Task: estimate the r²SCAN result for a neutral Cu vacancy defect (Vac_{Cu}) (next to 3 Ag and 9 Cu) in Ag₄Cu₃ (space group R3̄m, No. 166) (Cu-rich environment, 28 atoms per supercell).
Answer: defect formation energy 0.90 eV

Q: What does r2SCAN+rVV10 give for a neutral Cr vacancy defect (Vac_{Cr}) in CrMnNb₂ (space group P4/mmm, No. 123) (supercell size: 32 atoms, reference: pure elements)?
A: The defect formation energy is 1.56 eV.

Task: estimate the GGA-PBEsol result for a neutral Ge vacancy defect (Vac_{Ge}) (4-fold site) in Ge₃InMg₄Sr₂ (space group P4̄m2, No. 115) (supercell size: 30 atoms, reference: pure elements).
Answer: defect formation energy 1.27 eV

Q: What does GGA-PBEsol give for a neutral Mo vacancy defect (Vac_{Mo}) in Co₄MoNb (space group R3̄m, No. 166) (supercell size: 36 atoms, reference: pure elements)?
A: The defect formation energy is 2.62 eV.